- Ta3ZrW2 in P4/mmm, +3% uniaxial strain along [001], other dimensions held: r2SCAN ⟨dNN⟩ 2.830 angstrom, shortest Ta–neighbor distance in the first coordination shell 2.764 angstrom, maximum first-shell Ta–neighbour separation r_max 3.256 angstrom
- RbN3 in No. 123, using the CsN3 cell parameters: HSE06 ⟨dNN⟩ 1.712 angstrom, average distance from the Rb site to its 8 nearest neighbors 3.320 angstrom
- LaYMo2N6 in No. 38, -2.25% biaxial (010) strain at constant perpendicular cell length: r2SCAN ⟨dNN⟩ 1.948 angstrom, shortest Y–neighbor distance in the first coordination shell 2.390 angstrom, maximum first-shell Y–neighbour separation r_max 2.450 angstrom
- BaCd2O3 in No. 164, using the SrCd2O3 cell parameters: r2SCAN ⟨dNN⟩ 2.397 angstrom, average distance from the Ba site to its 6 nearest neighbors 2.589 angstrom
- AgCuSb in No. 216, -4.5% biaxial (001) strain at constant perpendicular cell length: r2SCAN ⟨dNN⟩ 2.587 angstrom, shortest Sb–neighbor distance in the first coordination shell 2.587 angstrom, maximum first-shell Sb–neighbour separation r_max 2.587 angstrom
- Al4La in No. 139, using the Mg4La cell parameters: PBEsol ⟨dNN⟩ 2.790 angstrom, average distance from the Al site to its 10 nearest neighbors 3.214 angstrom
- L12 ZrRh3, +3.6% biaxial (111) strain at constant perpendicular cell length: r2SCAN ⟨dNN⟩ 2.812 angstrom, shortest Zr–neighbor distance in the first coordination shell 2.812 angstrom, maximum first-shell Zr–neighbour separation r_max 2.878 angstrom
- HgNi in Pm-3m, on the lattice of AuNi: r2SCAN ⟨dNN⟩ 2.623 angstrom, average distance from the Hg site to its 8 nearest neighbors 2.623 angstrom
- In2TiF6 in No. 12, sheared by +4.5% between the [001] and [010] axes: PBEsol ⟨dNN⟩ 2.014 angstrom, shortest Ti–neighbor distance in the first coordination shell 1.863 angstrom, maximum first-shell Ti–neighbour separation r_max 1.906 angstrom
- Rh4AgLi in No. 47, sheared by +1.2% between the [010] and [001] axes: r2SCAN ⟨dNN⟩ 2.528 angstrom, shortest Li–neighbor distance in the first coordination shell 2.453 angstrom, maximum first-shell Li–neighbour separation r_max 2.722 angstrom
- Ta2Co in No. 140, +2% biaxial (110) strain at constant perpendicular cell length: r2SCAN ⟨dNN⟩ 2.595 angstrom, shortest Co–neighbor distance in the first coordination shell 2.533 angstrom, maximum first-shell Co–neighbour separation r_max 2.641 angstrom
- InAl2NP2 in No. 119, sheared by +1.5% between the [100] and [001] axes: r2SCAN ⟨dNN⟩ 2.203 angstrom, shortest In–neighbor distance in the first coordination shell 2.475 angstrom, maximum first-shell In–neighbour separation r_max 2.483 angstrom
- Tl2PdHgCl6 in C2/m, +3% shear strain between [001] and [010]: r2SCAN ⟨dNN⟩ 2.487 angstrom, shortest Hg–neighbor distance in the first coordination shell 2.319 angstrom, maximum first-shell Hg–neighbour separation r_max 2.319 angstrom
- InGa5P6 in No. 115, using the InGa5As6 cell parameters: r2SCAN ⟨dNN⟩ 2.474 angstrom, average distance from the P site to its 4 nearest neighbors 2.487 angstrom
- ordered Hg0.4Zn0.6S0.8Se0.2 in No. 160, using the Cd2Zn3S4Se cell parameters: r2SCAN ⟨dNN⟩ 2.386 angstrom, average distance from the Hg site to its 4 nearest neighbors 2.536 angstrom
- Ca3Mg2Cu2As4 in No. 164, using the Sr3Mg2Cu2As4 cell parameters: r2SCAN ⟨dNN⟩ 2.736 angstrom, average Ca-site bond length (first coordination sphere) 3.235 angstrom